Simulation summary

Calculations on the reaction Si-H* + AlMe3 → Si-Me* + AlHMe2 (ligand's swap with surface hydrogen) on Si(100)-(2×1), with one H on each dimer atom (1.18 nm² cell) with transition-state theory on rev-vdW-DF2//r2SCAN+rVV10 (remark: not checked against measurements) yield a log10 of the reaction rate per free site (s⁻¹) from the gas phase at 1 Torr and 100 °C of -6.6, a log10 of the reaction rate per free site (s⁻¹) from the gas phase at 1 Torr and 200 °C of -5.2, a log10 of the reaction rate per free site (s⁻¹) from the gas phase at 1 Torr and 300 °C of -4.4, a log10 of the reaction rate per free site (s⁻¹) from the gas phase at 1 Torr and 400 °C of -3.7, a log10(kf/s⁻¹) at 100 °C starting from the adsorbed pre-reaction complex of -0.5 and a log10(kf/s⁻¹) at 200 °C starting from the adsorbed pre-reaction complex of 2.1.